First-principles data

Task: estimate the HSE06 result for Mg on Zn's site next to a vacancy of Zn in wurtzite ZnO (P63mc) (charge 0, spin 1, about C1 symmetry, nucleus: Zn with 4 O at 1.93 to 2.01 Å, 2.01 Å from the atom with the most spin) (remark: the isotropic part lacks core polarization).
Answer: isotropic hyperfine coupling constant of ⁶⁷Zn -9.09 MHz and axial component (A∥ − A$_{iso}$)/2 of the ⁶⁷Zn hyperfine tensor 1.10 MHz

Q: What does r²SCAN on HSE06 geometries give for Tc on Ga's site in InGaZnO4 (P2/m) (Ga and Zn ordered in rows, charge +3, spin 1/2, about Cs symmetry, nucleus: Zn with 4 O at 1.91 to 2.07 Å, 3.34 Å from the atom with the most spin, mean of 2 alike) (remark: the isotropic part lacks core polarization)?
A: The isotropic hyperfine coupling constant of ⁶⁷Zn is 2.20 MHz and the axial component (A∥ − A$_{iso}$)/2 of the ⁶⁷Zn hyperfine tensor is 0.12 MHz.